DFT results

ωB97M-V//ωB97X-D3(BJ) run on gaseous AlH2Et, name: ethyldihydridoaluminium finished: IP_vert = 9.86 eV, adiabatic ionization potential = 8.88 eV
HSE06 run on an O vacancy holding one H in amorphous InGaZnO4 of low density (5.53 g/cm³), Fermi level at the conduction band minimum, against ½O2 and ½H2 (remark: a learned potential made the glass; not checked against measurements) finished: formation energy standard deviation among defect sites, charge +1 = 0.39 eV
RPBE//rev-vdW-DF2 run on reaction MoO2(acac)2(g) + 7/4 CO(g) → Mo(s) + 7/4 CH3CHCHC(CH3)O(g) + 3 CO2(g), acac: acetylacetonate (remark: this method missed its lab check, putting depositions too far uphill) finished: E_elec(products) − E_elec(reactants) = -0.53 eV, ΔrG at 200 °C, pi = 1 bar for every gas = -2.00 eV, ΔrG at 300 °C, pi = 1 bar for every gas = -2.31 eV, ΔrG at 400 °C, pi = 1 bar for every gas = -2.60 eV
HSE06 run on tetragonal HfSiO4 in I41/amd, #141, V_Hf, charge +1, spin 1/2, about C1 symmetry, nucleus: Hf with 8 O at 2.05 to 2.38 Å, 2.34 Å from the atom with the most spin (remark: the state is in doubt; the isotropic part lacks core polarization) finished: ¹⁷⁷Hf principal hyperfine coupling constant (smallest in magnitude) = -11.6 MHz, hafnium-177 hyperfine interaction tensor eigenvalue with the middle absolute value = -12.0 MHz, ¹⁷⁷Hf A-tensor eigenvalue of largest magnitude = -13.5 MHz
HSE06 on r2SCAN geometries run on InP (F-43m) with Se on 6.25% of the P sites (1.2×10²¹ cm⁻³), periodic array of neutral dopants, at the undoped r2SCAN+rVV10 lattice, no spin-orbit coupling (remark: not checked against measurements) finished: change in VBM energy due to doping, with the host atom cores as reference = -0.100 eV, VBM spectral weight = 98 %, percentage contribution of selenium to the valence band maximum (VBM) = 3.3 %, CBM shift upon doping, with host-core alignment = -0.160 eV, spectral weight retained by the conduction band edge = 98 %, Se character of the CBM = 2.8 %
CCSD(T)//PBE0-D3(BJ) run on gas-phase reaction BCl2(OtBu) → BCl2(OH) + Me2C=CH2 (remark: not checked against measurements) finished: enthalpy of activation at 298 K (one step) = 205.9 kJ/mol
ωB97M-V//ωB97X-D3(BJ) run on gas-phase dissociation Mo(CO)(PH3)⁻ (rearranged) → Mo(PH3)⁻ + CO (remark: not checked against measurements) finished: reaction energy for dissociation at 0 K = 3.03 eV
transition-state theory on HSE06-D3(BJ)//r2SCAN+rVV10 run on amorphous SiO2 film surface with an areal OH density of 4.1/nm², reaction [CHO2]* + HfCp(NMe2)3 → NMe2* + [CHO2]Hf(C5H5)(NMe2)2 (HfCp(NMe2)3 = (cyclopentadienyl)tris(dimethylamido)hafnium) at a full inhibitor layer of HCOOH (bound by HCOOH + OH* → CHO2* + H2O; 4.1 per nm²), in-plane cell area 1.45 nm², pressure of the gas 10 Pa (remark: not checked against measurements; one patch of a glass that a learned potential made; the slab has a lower form; with estimated vibrations) finished: Arrhenius activation energy of the reaction from the adsorbed state at 250 °C = 1.71 eV, log10[k(250 °C)/s⁻¹] for the adsorbed precursor state reacting = -7.1, log10 kr (reverse reaction, kr in s⁻¹) at 250 °C = 2.1, log10 of the reaction probability at 250 °C = -20.7
r2SCAN+rVV10 run on amorphous Si3N4, surface groups: 4.3 NH2/nm² + 4.3 NH/nm², reaction N-H* + Ru(C6H6)(chd) → N-Ru(C6H6)(chd·H)* (Ru(C6H6)(chd) = (benzene)(1,3-cyclohexadiene)ruthenium), surface cell area 1.16 nm² (remark: its edge-sharing tetrahedra may be unusually reactive; one patch of a glass that a learned potential made; other bonds change too; the slab has a lower form) finished: d_H-C (new bond, product state) = 1.17 Å, d_Ru-N (new bond, product state) = 1.99 Å
transition-state theory on r2SCAN+rVV10 run on Si(111) terminated with one Cl per outermost Si atom, etch step (*Si)SiCl3 → *SiCl + SiCl2(g) (SiCl2 leaving; once the site has reacted with 2 HCl), 1.15 nm² supercell (remark: this method missed its lab check on barriers; includes the strain of a crowded layer) finished: log10 of the rate coefficient for barrier crossing in s⁻¹ at 25 °C = 6.5, log10 of the rate coefficient for barrier crossing in s⁻¹ at 250 °C = 9.5, log10 of the rate coefficient for barrier crossing in s⁻¹ at 600 °C = 11.2
r2SCAN on r2SCAN+rVV10 geometries run on amorphous silicon oxycarbide with 9% C and no H (modelled as Si42C10O64), reaction Si-C + H2 → Si-H + H-C of one molecule with one Si-C bond, at one 1.92 Å bond picked as typical, with the attacked Si bonded to 2 O and 2 C, and the leaving C to 4 Si at angles of 100°, 110° and 113° to the bond (remark: the same calculation in r2SCAN+rVV10 missed its lab check on reaction energies; the glass is a bond-switching model) finished: reaction energy ΔE referenced to the isolated molecule and the bare glass, negative if favorable = 1.23 eV
rev-vdW-DF2 run on fluorinated monoclinic ZrO2(-111), with 18.0 F per nm², band of the Zr-F stretch of F bonded to two Zr (mixed with the antisymmetric Zr-F stretch of F bonded to three Zr; skeletal bend at Zr bonded to five F and three O; 6 modes per cell), 1.3 nm² cell finished: mean bond distance of the stretching bonds = 2.027 Å
r2SCAN+rVV10 run on amorphous Al2O3 with 7.2 OH per nm², inhibitor layer of phenol (bound by phenol + OH* → C6H5O* + H2O), 1.11 nm² cell, 0.9 molecules per nm² (remark: one patch of a glass that a learned potential made; the slab has a lower form) finished: θ_vdW = 0.33, diameter of the widest gap between adsorbed molecules = 7.6 Å, mean thickness of the molecular layer, from the surface to each molecule's top atom = 1.5 Å
r²SCAN run on CeMg2Si2-type Pd2BaAs2, structure optimized with r2SCAN finished: Fermi velocity averaged over the Fermi surface = 8.22 ×10⁵ m/s
G0W0 from r2SCAN + r2SCAN relaxation energies run on AlN, Sb_Al (remark: a charge may not be stable; the host's gap may be too narrow; not converged with the cell's size; not checked against measurements) finished: donor level (+/0) above Ev = 3.46 eV, acceptor level (0/-) above Ev = 5.14 eV, double acceptor level (-/2-) above Ev = 5.21 eV
harmonic transition-state theory on rev-vdW-DF2 run on H transfer from NH3* to hfac* to form Hhfac* and NH2* on the Rh(211) surface, Hhfac: hexafluoroacetylacetone (enol), hfac: hexafluoroacetylacetonate (remark: this method missed its lab check on barriers; a lower minimum lies just before the saddle) finished: log10 of the site-normalized forward rate constant in s⁻¹ at unit coverages, 200 °C = 2.7, log10 of the site-normalized forward rate constant in s⁻¹ at unit coverages, 300 °C = 4.2, log10 of the site-normalized forward rate constant in s⁻¹ at unit coverages, 400 °C = 5.3